Simulation summary

a-GaZnO (Ga:Zn = 1:1), Zn atom (with a share of the trapped electrons; neighbours O at 1.94, 1.94 and 2.03 Å; nearest metal Ga at 2.36 Å; 5.75 Å from the defect) at interstitial H (charge -1; as a hydroxyl; nearest metals Ga at 2.4 Å, Zn at 2.5 Å, Zn at 2.5 Å, Ga at 2.8 Å and Ga at 3.0 Å)
functional: r2SCAN
remark: not checked against measurements; a learned potential made the glass; metals trap two of the electrons; without the cell's charged background, about 0.2 eV higher per unit of positive charge; with the core hole its sign may differ
initial-state Zn 1s binding-energy shift (relative to its element's mean in the defect-free film): 0.00 eV
initial-state Zn 1s binding-energy shift (relative to the same atom without the defect): 0.19 eV

a-InZnO (In:Zn = 1:2), Zn atom (bonded to 4 O; 3.45 Å from the defect) at an O vacancy holding one H (charge +1; as H on metal; the missing O was bonded to 3 In and 2 Zn; nearest metals Zn at 1.9 Å, In at 2.1 Å, In at 2.5 Å, In at 2.7 Å and Zn at 2.7 Å)
functional: r2SCAN
remark: not checked against measurements; a learned potential made the glass; without the cell's charged background, about 0.2 eV higher per unit of positive charge; with the core hole its sign may differ
initial-state Zn 1s binding-energy shift (relative to its element's mean in the defect-free film): 0.17 eV
initial-state Zn 1s binding-energy shift (relative to the same atom without the defect): 0.09 eV

amorphous In-Ga-Zn oxide (In:Ga:Zn = 1:3:6), Zn atom (bonded to 5 O; 3.57 Å from the defect) at an O vacancy with one H 3.7 Å away (charge -1; as H on metal; the missing O was bonded to 1 Ga and 3 Zn; the metals nearest to the vacant site are Ga at 1.3 Å, Ga at 1.7 Å, Zn at 2.3 Å, Zn at 3.3 Å and Zn at 3.4 Å)
functional: r2SCAN
remark: not checked against measurements; a learned potential made the glass; metals trap two of the electrons, and in HSE06 such forms are almost never as stable as charge +1; without the cell's charged background, about 0.2 eV higher per unit of positive charge; with the core hole its sign may differ
initial-state Zn 1s binding-energy shift (relative to its element's mean in the defect-free film): -0.36 eV
initial-state Zn 1s binding-energy shift (relative to the same atom without the defect): -0.03 eV

a-InZnO (In:Zn = 1:5), Zn atom (bonded to 4 O; 2.53 Å from the defect) at an O vacancy (charge +2; the missing O was bonded to 1 In and 3 Zn; nearest metals Zn at 1.7 Å, Zn at 1.9 Å, Zn at 2.5 Å, In at 2.7 Å and Zn at 3.3 Å)
functional: r2SCAN
remark: not checked against measurements; a learned potential made the glass; includes a lasting rearrangement of the glass; without the cell's charged background, about 0.2 eV higher per unit of positive charge; with the core hole its sign may differ
initial-state Zn 1s binding-energy shift (relative to its element's mean in the defect-free film): -0.03 eV
initial-state Zn 1s binding-energy shift (relative to the same atom without the defect): -0.09 eV

amorphous In-Ga-Zn oxide (In:Ga:Zn = 2:1:2), Zn atom (bonded to 5 O; to 4 O without the defect; 3.53 Å from the defect) at an O vacancy (charge +2; the missing O was bonded to 1 In, 1 Ga and 1 Zn; nearest metals Ga at 1.9 Å, Zn at 2.0 Å, In at 2.6 Å, Ga at 3.3 Å and Ga at 3.3 Å)
functional: r2SCAN
remark: not checked against measurements; a learned potential made the glass; includes a lasting rearrangement of the glass; without the cell's charged background, about 0.2 eV higher per unit of positive charge; with the core hole its sign may differ
initial-state Zn 1s binding-energy shift (relative to its element's mean in the defect-free film): 0.04 eV
initial-state Zn 1s binding-energy shift (relative to the same atom without the defect): -0.15 eV

a-GaZnO (Ga:Zn = 1:2), Zn atom (bonded to 4 O; 3.48 Å from the defect) at an O vacancy with one H 3.9 Å away (charge -1; as H on metal; the missing O was bonded to 4 Zn; the metals nearest to the vacant site are Zn at 1.6 Å, Zn at 1.8 Å, Zn at 1.9 Å, Zn at 2.1 Å and Zn at 2.9 Å)
functional: r2SCAN
remark: not checked against measurements; a learned potential made the glass; it may ionize in a larger cell; metals trap two of the electrons, and in HSE06 such forms are almost never as stable as charge +1; without the cell's charged background, about 0.2 eV higher per unit of positive charge; with the core hole its sign may differ
initial-state Zn 1s binding-energy shift (relative to its element's mean in the defect-free film): 0.14 eV
initial-state Zn 1s binding-energy shift (relative to the same atom without the defect): -0.04 eV

amorphous Ga-Zn oxide (Ga:Zn = 1:5), Zn atom (bonded to 4 O; 3.88 Å from the defect) at interstitial H (charge -1; as H on metal; nearest metals Zn at 1.6 Å, Zn at 1.7 Å, Zn at 2.7 Å, Zn at 2.9 Å and Zn at 3.0 Å)
functional: r2SCAN
remark: not checked against measurements; a learned potential made the glass; usually not the lowest form at this charge; includes a lasting rearrangement of the glass; without the cell's charged background, about 0.2 eV higher per unit of positive charge; with the core hole its sign may differ
initial-state Zn 1s binding-energy shift (relative to its element's mean in the defect-free film): 0.11 eV
initial-state Zn 1s binding-energy shift (relative to the same atom without the defect): 0.03 eV

a-GaZnO (Ga:Zn = 2:1), Zn atom (bonded to 4 O and 1 H; to 5 O without the defect; 2.00 Å from the defect) at an O vacancy holding one H (charge -1; as H on metal; the missing O was bonded to 2 Ga and 1 Zn; nearest metals Ga at 1.7 Å, Zn at 2.0 Å, Ga at 2.5 Å, Zn at 3.0 Å and Ga at 3.1 Å)
functional: r2SCAN
remark: not checked against measurements; a learned potential made the glass; metals trap two of the electrons; without the cell's charged background, about 0.2 eV higher per unit of positive charge; with the core hole its sign may differ
initial-state Zn 1s binding-energy shift (relative to its element's mean in the defect-free film): 0.25 eV
initial-state Zn 1s binding-energy shift (relative to the same atom without the defect): 0.07 eV